{"formula": "Ba3SiAlSn2", "sg": "Imm2", "xc": "PBEsol", "enthalpy of formation [eV per atom]": -0.6}
{"formula": "In6PAs2Sb3", "sg": "Cm", "xc": "N12", "calculated band gap Eg [eV]": 0.0}
{"formula": "CdBr2", "case": "2D slab, uniaxially strained in-plane by +2%, normal to a shortest lattice vector, remaining dimensions unchanged", "xc": "BLYP", "ionization potential [eV]": 7.2}
{"formula": "Ag5Cu2", "sg": "I4/mmm", "xc": "EAM (force field)", "polycrystalline shear modulus in the Voigt-Reuss-Hill approximation [GPa]": 32.07, "aggregate Young's modulus Y (VRH) [GPa]": 87.77, "elastic constant C11 [GPa]": 156.0, "elastic constant C12 [GPa]": 73.96, "elastic constant C13 [GPa]": 103.1, "elastic constant C33 [GPa]": 129.2}